First-principles data

At the HSE06 on r2SCAN geometries level, InGaZnO4 (R3m) with Ti on 25% of the Zn sites (3.1×10²¹ cm⁻³) (crystal with Ga and Zn in separate layers, periodic array of neutral dopants, at the undoped r2SCAN lattice, no spin-orbit coupling) (remark: not checked against measurements; dopant states pin the Fermi level, so the carrier count is an estimate; the valence band edge is ill-defined) shows a mean energy of the third-lowest majority-spin Ti d level in the conduction band (above the valence band edge) of 4.68 eV, a bottom of the third-lowest majority-spin Ti d level in the conduction band (above the valence band edge) of 4.59 eV, a top of the third-lowest majority-spin Ti d level in the conduction band (above the valence band edge) of 4.71 eV, a filling of the third-lowest majority-spin Ti d level in the conduction band of 2.0 % and a share on Ti of the third-lowest majority-spin Ti d level in the conduction band of 85 %.